Calculated properties

When orthorhombic In$_{2}$AlAsSb$_{2}$ (F222) (+3% equibiaxial strain in (001), other strain components zero) is calculated with PET-OMat-S (machine-learned potential), the energy relative to the unstrained cell is 14.71 meV/atom and the mean in-plane stress, positive in tension is 2.881 GPa.
When monoclinic WCrB$_{8}$ (C2/m) ((001)-plane biaxial strain: +3.6%) is calculated with MACE-MPA-0 (machine-learned potential), the energy relative to the unstrained cell is 37.42 meV/atom and the mean in-plane stress, positive in tension is 19.49 GPa.
When orthorhombic Mg$_{2}$ZnO$_{3}$ (Immm) ((001)-plane biaxial strain: +4.5%) is calculated with PBEsol, the energy relative to the unstrained cell is 38.94 meV/atom and the mean in-plane stress, positive in tension is 14.07 GPa.
When Ga7AlP2As6 (R3) (-1.2% biaxial strain in the (0001) plane) is calculated with PET-OMat-S+D3(BJ) (machine-learned potential), the energy relative to the unstrained cell is 2.680 meV/atom and the mean in-plane stress, positive in tension is -1.775 GPa.
When rhombohedral Ga$_{5}$AlN$_{6}$ (R3) ((0001)-plane biaxial strain: -1.6%) is calculated with PET-OMat-S (machine-learned potential), the energy relative to the unstrained cell is 7.957 meV/atom and the mean in-plane stress, positive in tension is -7.027 GPa.
When tetragonal Sr$_{2}$TiNbO$_{6}$ (P4/mmm) (-3% equibiaxial strain in (001), other strain components zero) is calculated with PBE, the energy relative to the unstrained cell is 34.81 meV/atom and the mean in-plane stress, positive in tension is -15.27 GPa.
When fersmite (calcium metaniobate) ((001)-plane biaxial strain: +1.5%) is calculated with LDA, the energy relative to the unstrained cell is 2.289 meV/atom and the mean in-plane stress, positive in tension is 2.281 GPa.
When hexagonal potassium nonachlorodimolybdate(III) (P6$_{3}$/mmc) (+3.6% equibiaxial strain in (0001), other strain components zero) is calculated with MACE-MPA-0+D3(BJ) (machine-learned potential), the energy relative to the unstrained cell is 7.882 meV/atom and the mean in-plane stress, positive in tension is 1.211 GPa.